Computed values

Compound & Case & Method & Remark & Result \\
\hline
dried non-crystalline SiO2 with strained, surface-exposed Si and free OH at an areal density of 1.4 nm⁻² & N atom (bonded to 2 C and Zr, and to Si of the surface; one of 2 alike) of intact adsorbed Zr(NMe2)4, coverage = 0.69/nm2 & r2SCAN ΔSCF on r2SCAN+rVV10 geometries & its lab check passed, but had no case like this; one small patch, and a learned potential made the glass; the surface is metastable, as it has a lower form & N 1s BE (vs. E_vac of the adsorbate-free surface, one-point calibration to experiment) 404.99 eV \\
clean Cu(100) surface & N atom (in NH2; bonded to 2 H, and to 2 Cu of the surface) of the adsorbed product of the step NH3 → NH2* + H* (NH3 dissociates at a bond to H), coverage = 0.99/nm2 & PBEsol ΔSCF on r2SCAN+rVV10 geometries & the product may have lower forms & E_B(N 1s) (E_F = 0, calibrated to one experimental line) 397.67 eV \\
beta-Si3N4 (10-10) (clean surface) & surface N atom (bonded to 3 Si; 2.0 Å below the adsorbate-free surface's top heavy atom; N-Si 1.74 to 1.78 Å; one of 2 alike) beside reacted InMe3 (split into CH3In (on N) and 2 × CH3 (on Si)), coverage = 0.76/nm2 & r2SCAN ΔSCF on r2SCAN+rVV10 geometries & its lab check passed, but had no case like this; other products may be lower & N 1s BE (vs. E_vac of the adsorbate-free surface, one-point calibration to experiment) 403.39 eV; ΔE_B(N 1s) relative to the substrate line -0.12 eV; N 1s XPS shift due to initial-state effects, measured from the substrate's own peak 0.04 eV; ΔBE_final(N 1s) vs. substrate peak -0.16 eV \\
bare TiN(100) & surface N atom (bonded to 5 Ti, and to C of the adsorbate; level with the adsorbate-free surface's top heavy atom) beside intact adsorbed CH2, coverage 0.86 per nm² & r2SCAN ΔSCF on r2SCAN+rVV10 geometries & its lab check passed, but had no case like this & E_B(N 1s) (E_F = 0, calibrated to one experimental line) 397.95 eV; ΔE_B(N 1s) relative to the substrate line 0.73 eV; N 1s XPS shift due to initial-state effects, measured from the substrate's own peak 0.51 eV; ΔBE_final(N 1s) vs. substrate peak 0.22 eV \\
bare AlN(10-10) & surface N atom (bonded to 3 Al, and to Ti of the adsorbate; level with the adsorbate-free surface's top heavy atom) beside the adsorbed product of the step Ti(NMe2)4 → Ti(NMe2)3* + NMe2*, coverage 1.08 per nm² & HSE06 ΔSCF on r2SCAN+rVV10 geometries & its lab check passed, but had no case like this; the product may have lower forms & N 1s BE (vs. E_vac of the adsorbate-free surface, one-point calibration to experiment) 400.93 eV; ΔE_B(N 1s) relative to the substrate line -0.19 eV \\
pristine p(2×2)-reconstructed Ge(100) with buckled dimers & N atom (bonded to 2 C and Ti; one of 2 alike) of intact adsorbed Ti(NMe2)4, coverage = 0.78/nm2 & HSE06 ΔSCF on r2SCAN+rVV10 geometries & its lab check passed, but had no case like this; less sure, as electrons probably drifted into a level that the hole pulls down & N 1s BE (vs. E_vac of the adsorbate-free surface, one-point calibration to experiment) 402.99 eV \\
(OH + H)/Si0.5Ge0.5(100) (Si–OH and Ge–H on each dimer, alternate sides of the row) & N atom (in C8H26N4Sn; bonded to H, 2 C and Sn; donating an H bond to O; N-C 1.47 Å, N-Sn 2.44 Å) of reacted Sn(NMe2)4 (turned into C8H26N4Sn (with H2 from the slab, on Ge)), coverage = 0.82/nm2 & HSE06 ΔSCF on r2SCAN+rVV10 geometries & its lab check passed, but had no case like this; one random arrangement of the alloy; other products may be lower & N 1s BE (vs. E_vac of the adsorbate-free surface, one-point calibration to experiment) 404.37 eV \\
a-Al2O3 (7.2 OH/nm²) & N atom (in C12H31MoN4; bonded to C and Mo; one of 2 alike) of reacted Mo(NtBu)2(NMe2)2 (turned into C12H31MoN4 (with H from the slab, on O)), coverage = 0.45/nm2 & HSE06 ΔSCF on r2SCAN+rVV10 geometries & its lab check passed, but had no case like this; one small patch, and a learned potential made the glass; the surface is metastable, as it has a lower form; other products may be lower & N 1s BE (vs. E_vac of the adsorbate-free surface, one-point calibration to experiment) 402.89 eV \\
dimerized Si(100) (2×1) with a monolayer of F, one on each dimer atom & N atom (bonded to 2 C and Zr, and to Si of the surface) of intact adsorbed ZrCp(NMe2)3, coverage = 0.85/nm2 & PBEsol ΔSCF on r2SCAN+rVV10 geometries & its lab check passed, but had no case like this; at best metastable, as a reacted form is lower & N 1s BE (vs. E_vac of the adsorbate-free surface, one-point calibration to experiment) 404.96 eV \\
uncovered, distorted (100) face of TaN in its cubic phase & surface N atom (bonded to 4 Ta, and to Si of the adsorbate; 0.2 Å above the adsorbate-free surface's top heavy atom) beside intact adsorbed SiH(NMe2)3, coverage = 0.65/nm2 & PBEsol ΔSCF on r2SCAN+rVV10 geometries & its lab check passed, but had no case like this; the thin slab distorts; the surface is metastable, as it has a lower form; the slab is probably too thin, so it may be 0.4 eV off & E_B(N 1s) (E_F = 0, calibrated to one experimental line) 398.25 eV; ΔE_B(N 1s) relative to the substrate line -0.39 eV \\
clean Mo(110) surface & N atom (in C8H21N2Si; bonded to H, C and Si, and to Mo of the surface; one of 2 alike) of reacted SiH2(NHtBu)2 (split into C8H21N2Si (on Mo) and H (on Mo)), coverage = 0.65/nm2 & PBEsol ΔSCF on r2SCAN+rVV10 geometries & its lab check passed, but had no case like this; other products may be lower & E_B(N 1s) (E_F = 0, calibrated to one experimental line) 398.70 eV \\
pristine GaAs(110) & N atom (in C2H6N; bonded to 2 C, and to Ga of the surface) of the adsorbed product of the step Ti(NMe2)4 → Ti(NMe2)3* + NMe2*, coverage = 0.74/nm2 & HSE06 ΔSCF on r2SCAN+rVV10 geometries & its lab check passed, but had no case like this; the product may have lower forms & N 1s BE (vs. E_vac of the adsorbate-free surface, one-point calibration to experiment) 402.21 eV \\
hydroxylated anatase TiO2(001), with 4.7 terminal OH per nm² & N atom (bonded to 2 C and Si) of intact adsorbed SiMe2(NMe2)2, coverage 0.78 per nm² & PBEsol ΔSCF on r2SCAN+rVV10 geometries & its lab check passed, but had no case like this; the real surface's full reconstruction is left out; at best metastable, as a reacted form is lower & N 1s BE (vs. E_vac of the adsorbate-free surface, one-point calibration to experiment) 404.03 eV \\
HfO2(-111) (monoclinic, hydroxylated, 2.3 terminal OH nm⁻² + 2.3 bridging OH nm⁻²) & N atom (in C6H19N3OTa; bonded to 2 C and Ta, and to Hf of the surface) of the adsorbed product of the step O-Ta(NMe2)4* + H2O → O-Ta(NMe2)3(OH)* + HNMe2 (earlier: Ta(NMe2)5 binds at O-H and loses NMe2 as HNMe2), coverage = 0.76/nm2 & PBEsol ΔSCF on r2SCAN+rVV10 geometries & its lab check passed, but had no case like this; the product may have lower forms & N 1s BE (vs. E_vac of the adsorbate-free surface, one-point calibration to experiment) 403.38 eV \\
clean Ir(111) surface & N atom (in C8H24N4Ta; bonded to 2 C and Ta; one of 2 alike) of the adsorbed product of the step Ta(NMe2)5 → Ta(NMe2)4* + NMe2*, coverage = 0.98/nm2 & RPBE ΔSCF on r2SCAN+rVV10 geometries & its lab check passed, but had no case like this; the product may have lower forms; a charge-transfer final state, so the main line may lie higher & E_B(N 1s) (E_F = 0, calibrated to one experimental line) 397.93 eV \\
clean m-ZrO2(-111) & N atom (bonded to 2 C and Zr, and to Zr of the surface; one of 2 alike) of intact adsorbed Zr(NEtMe)4, coverage = 0.75/nm2 & HSE06 ΔSCF on r2SCAN+rVV10 geometries & its lab check passed, but had no case like this & N 1s BE (vs. E_vac of the adsorbate-free surface, one-point calibration to experiment) 402.57 eV \\